Computed values

According to LDA, Sc2SbTe (space group P4/mmm) has a formation energy from the elements of -1.19 eV atom⁻¹.
According to HSE, yttrium disilicate (Y2Si2O7) (space group Fd-3m, cubic) has a formation energy from the elements of -3.22 eV atom⁻¹.
At the r²SCAN level, Rb3AgO2 (space group Ibam, orthorhombic) shows a formation energy from the elements of -0.97 eV atom⁻¹.
According to r2SCAN+rVV10, MnSiO3 (space group Pmma) (remark: not the ground state) has a formation energy from the elements of -2.52 eV atom⁻¹. As measured, MnSiO3 (P-1) has a formation enthalpy of -302.5 kcal/mol, or -2.624 eV/atom (298 K, crystalline).